First-principles data

r2SCAN gives non-crystalline silicon magnesium boron oxynitride (Mg/(Si+Mg+B) = 0.22, B/(Si+Mg+B) = 0.1, N/(N+O) = 0.25) (remark: a learned potential made the glass) a static relative permittivity εr of 5.90.
r2SCAN gives amorphous Si84Ba6B5Y5 oxynitride with 22% N (remark: a learned potential made the glass) a static relative permittivity εr of 5.75.
r2SCAN with HSE06's shift gives non-crystalline gallium indium oxide (In/(Ga+In) = 0.11) (remark: a learned potential made the glass) a refractive index at 633 nm of 1.929.
r2SCAN+rVV10 predicts that amorphous C93H7 at 3.345 g/cm³ (remark: a learned potential made the glass) has a Young's modulus of elasticity of 888 GPa, an average CN of 3.89, a mean bond length of 1.519 Å, a ΔEf of 0.588 eV/atom and a hydrostatic stress (compression positive) of 25 GPa.
r2SCAN gives Fe81Si5B14 metallic glass (remark: a learned potential made the glass) a mass density of 7.260 g/cm^3, an average CN of 12.2, a mean bond length of 2.498 Å and a ΔEf of 0.0188 eV/atom.
r2SCAN with HSE06's shift gives non-crystalline Ge0.5Se0.42Si0.08 (remark: a learned potential made the glass; this method failed a lab check: Tauc gap, between like materials) a calculated Tauc gap energy ET of 0.675 eV.
r2SCAN with HSE06's shift gives non-crystalline silicon yttrium calcium strontium oxynitride (Y/(Si+Y+Ca+Sr) = 0.09, Ca/(Si+Y+Ca+Sr) = 0.07, Sr/(Si+Y+Ca+Sr) = 0.06, N/(N+O) = 0.17) (remark: a learned potential made the glass) a calculated Tauc gap energy ET of 5.44 eV and a refractive index at 633 nm of 1.638.
r2SCAN+rVV10 predicts that non-crystalline Sb0.39Se0.37Te0.24 (remark: a learned potential made the glass) has a mass density of 5.482 g/cm^3, a Young's modulus of elasticity of 20.7 GPa, a mean bond length of 2.739 Å and a ΔEf of -0.118 eV/atom.
r2SCAN gives non-crystalline Te0.49Ge0.35Se0.16 (remark: a learned potential made the glass) a static relative permittivity εr of 22.7.
r2SCAN predicts that non-crystalline Pb0.43La0.29Te0.28O1.43 (remark: a learned potential made the glass) has a static relative permittivity εr of 16.9.
r2SCAN+rVV10 predicts that amorphous Ge23Te44Se33 (remark: a learned potential made the glass) has a mass density of 4.935 g/cm^3, a Young's modulus of elasticity of 18.0 GPa, an average CN of 2.52, a mean bond length of 2.551 Å and a ΔEf of -0.0458 eV/atom.
r2SCAN gives non-crystalline Hf0.52La0.3Ti0.18O1.85 (remark: a learned potential made the glass) a static relative permittivity εr of 22.4.
r2SCAN gives non-crystalline indium gallium oxide (Ga/(In+Ga) = 0.2) (remark: a learned potential made the glass) a static relative permittivity εr of 16.5.
r2SCAN+rVV10 gives amorphous Si87P13 oxide (remark: a learned potential made the glass) a mass density of 2.222 g/cm^3, a Young's modulus of elasticity of 61.3 GPa, an average cation coordination number of 4.03, a mean bond length of 1.612 Å and a ΔEf of -2.86 eV/atom.
r2SCAN+rVV10 predicts that amorphous Nb51W22Ti20Si7 oxide (remark: a learned potential made the glass) has an average cation coordination number of 5.25, a mean bond length of 1.900 Å and a ΔEf of -2.76 eV/atom.
r2SCAN+rVV10 gives amorphous Sb23Ge10Se67 (remark: a learned potential made the glass) a mass density of 4.813 g/cm^3, a Young's modulus of elasticity of 18.0 GPa, an average CN of 2.55, a mean bond length of 2.535 Å and a ΔEf of -0.156 eV/atom.
r2SCAN gives non-crystalline Al0.46Hf0.21Ti0.18Mg0.15O1.62 (remark: a learned potential made the glass) a static relative permittivity εr of 15.7.
r2SCAN with HSE06's shift predicts that non-crystalline aluminum silicon magnesium boron oxynitride (Si/(Al+Si+Mg+B) = 0.26, Mg/(Al+Si+Mg+B) = 0.23, B/(Al+Si+Mg+B) = 0.16, N/(N+O) = 0.47) (remark: a learned potential made the glass) has a calculated Tauc gap energy ET of 4.72 eV and a refractive index at 633 nm of 1.810.
r2SCAN with HSE06's shift gives amorphous Al57Y22Hf21 oxide (remark: a learned potential made the glass) a calculated Tauc gap energy ET of 5.77 eV and a refractive index at 633 nm of 1.843.
r2SCAN+rVV10 predicts that non-crystalline Ti0.78Nb0.22O2.11 (remark: a learned potential made the glass) has a mass density of 4.157 g/cm^3, a Young's modulus of elasticity of 112 GPa, an average cation coordination number of 5.67, a mean bond length of 1.942 Å and a ΔEf of -3.18 eV/atom.
r2SCAN with HSE06's shift gives non-crystalline Se0.54As0.27In0.19 (remark: a learned potential made the glass) a refractive index at 1550 nm of 2.930.
r2SCAN predicts that amorphous Zr62Si27Al11 (remark: a learned potential made the glass) has a mass density of 5.605 g/cm^3, an average CN of 11.8, a mean bond length of 3.038 Å and a ΔEf of -0.515 eV/atom.
r2SCAN+rVV10 gives amorphous Hf61Zr39 oxide (remark: a learned potential made the glass) a mass density of 7.890 g/cm^3, a Young's modulus of elasticity of 145 GPa, an average cation coordination number of 6.42, a mean bond length of 2.113 Å and a ΔEf of -3.70 eV/atom.
r2SCAN gives non-crystalline hafnium yttrium aluminum silicon oxynitride (Y/(Hf+Y+Al+Si) = 0.13, Al/(Hf+Y+Al+Si) = 0.09, Si/(Hf+Y+Al+Si) = 0.05, N/(N+O) = 0.06) (remark: a learned potential made the glass) a static relative permittivity εr of 16.9.
r2SCAN with HSE06's shift predicts that non-crystalline As0.36S0.36Ge0.28 (remark: a learned potential made the glass) has a refractive index at 1550 nm of 3.018.
r2SCAN+rVV10 predicts that amorphous Ag19Ge13Se44S24 (remark: a learned potential made the glass) has a mass density of 4.816 g/cm^3, a Young's modulus of elasticity of 25.1 GPa, an average CN of 3.26, a mean bond length of 2.490 Å and a ΔEf of -0.0704 eV/atom.
r2SCAN with HSE06's shift gives non-crystalline Te0.74Se0.2Ge0.06 (remark: a learned potential made the glass) a refractive index at 1550 nm of 4.539.
a learned potential gives non-crystalline silicon scandium oxynitride (Sc/(Si+Sc) = 0.19, N/(N+O) = 0.09) a mass density of 2.511 g/cm^3, an atomic number density ρ0 of 70.97 atoms/nm³ and an average cation coordination number of 4.233.
r2SCAN with HSE06's shift gives non-crystalline Sn0.57Zn0.43Ox (remark: a learned potential made the glass) a refractive index at 633 nm of 2.084.
r2SCAN gives amorphous Si44Te56 (remark: a learned potential made the glass) a static relative permittivity εr of 10.8.
r2SCAN predicts that non-crystalline Si0.36Al0.35Hf0.29O1.82 (remark: a learned potential made the glass) has a static relative permittivity εr of 9.43.
r2SCAN with HSE06's shift gives non-crystalline Se0.76As0.19S0.05 (remark: a learned potential made the glass; this method failed a lab check: Tauc gap, between like materials) a calculated Tauc gap energy ET of 1.49 eV.